DFT results

Al3InS6 [Cm], +3% biaxial strain in the (001) plane, other dimensions held | SCAN+rVV10 | energy relative to the unstrained cell 11.12 meV/atom | mean in-plane stress, positive in tension 2.395 GPa
rhombohedral Hg7S2Te5 [R3m] | DFT-PBEsol (remark: metallic, and in good metals electrons carry most of the heat; the lattice part leaves out scattering by electrons, so may be too high) | lowest optical phonon at the zone centre (negative if imaginary) 12.41 cm⁻¹ | mean lattice thermal conductivity at 300 K 0.481 W/(m K) | lattice thermal conductivity across the c axis at 300 K 0.451 W/(m K) | lattice thermal conductivity along the c axis at 300 K 0.543 W/(m K) | mean lattice thermal conductivity at 300 K with a single isotope of each element 0.482 W/(m K)
sphalerite zinc selenide, +1.12% shear strain between [110] and [001] | DFT-PBEsol | calculated band gap 1.20 eV; vs experiment: unstrained ZnSe (zincblende, F-43m): band gap 2.71 eV (300 K)
orthorhombic AlB2P2As [Imm2], at 2.5 GPa | hybrid DFT (HSE06) | calculated band gap 0.90 eV
orthorhombic Sc4OSe3 [Cmmm] | hybrid DFT (HSE06) | volume 17.9 Å³/atom
Li4RaSb2 [R-3m], -0.5% biaxial strain in the (0001) plane | hybrid DFT (HSE06) | calculated band gap 0.98 eV
CaLaZn [Cm] | DFT (LDA) | density of states within about 0.4 eV of the Fermi level 1.034 states/eV per atom
orthorhombic Mn2Co3Al [Cmmm], +2.25% biaxial strain in the (100) plane | rev-vdW-DF2 | net magnetic moment 1.34 μB/atom
cubic HfAuCuAl [F-43m], on the lattice of HfIrCuAl | DFT (r2SCAN) | mean distance to the nearest neighbour 2.707 Å | mean distance from the Au site to its 8 nearest neighbours 2.707 Å
trigonal Al5BN6 [P31m] | DFT-PBEsol | lowest optical phonon at the zone centre (negative if imaginary) 252.4 cm⁻¹ | mean lattice thermal conductivity at 300 K 119.4 W/(m K) | lattice thermal conductivity across the c axis at 300 K 115.5 W/(m K) | lattice thermal conductivity along the c axis at 300 K 127.4 W/(m K) | mean lattice thermal conductivity at 300 K with a single isotope of each element 120.0 W/(m K)
tetragonal In5Ga2As7 [I-4m2] | AK13 | mean electron effective mass 0.05 m_e
RbSrMg4 [F-43m] | hybrid DFT (HSE06) | calculated band gap 0.00 eV